First-principles data

DFT-PBEsol gives brittle cleavage along a (100) sheet of Al solutes occupying Fe lattice sites in elemental iron (space group Im-3m, no. 229) (Γ_Al = 3.22 nm⁻² (1 per 4 primitive 2D cells), cell charge q = 0, cleaved between atomic planes spaced by 1.39 Å) a maximum local magnetic moment at a rigid opening of 0.25 Å of 2.34 μB, a maximum local magnetic moment at a rigid opening of 0.45 Å of 2.48 μB, a maximum local magnetic moment at a rigid opening of 0.65 Å of 2.57 μB, a maximum local magnetic moment at a rigid opening of 0.9 Å of 2.63 μB, a maximum local magnetic moment at a rigid opening of 1.4 Å of 2.80 μB and a maximum local magnetic moment at a rigid opening of 2.2 Å of 2.91 μB.
RPBE on rescaled r2SCAN geometries gives a freestanding 0.75-nm-diameter nanowire oriented along the [100] direction of Ru2Al3 (space group I4/mmm, no. 139) (wire stoichiometry Al6Ru4, 10 atoms in the 1D unit cell) (remark: functionals differ widely on its moments) a largest atomic moment, m_max of 0.33 μB, a min. on-site moment μ_min (negative if antiparallel to μ_max) of -0.06 μB and a summed site magnetic moments Σm_i per 10-atom cell of 0.51 μB.